First-principles data

Within DFT-r2SCAN, Co2GaGe (space group #225) ((001) biaxial strain, ε = +3%) is found to have a density ρ of 8.884 g/cm3, a mean NN distance of 2.511 Å, a shortest center-to-vertex distance in the Co coordination polyhedron of 2.511 Å, a longest Co–X distance (X = first-shell neighbor) of 2.511 Å and a (001) out-of-plane strain of -2.752 %.
Within DFT-PBEsol, Ba2In2AgAuSe2Te4 (space group #38) is found to have a density ρ of 7.214 g/cm3, a mean NN distance of 2.839 Å, a unit cell dimension a of 11.53 Å, a unit-cell parameter b of 4.416 Å, a cell parameter along the c axis of 13.36 Å and an average In-site bond length (10 nearest neighbors) of 3.272 Å.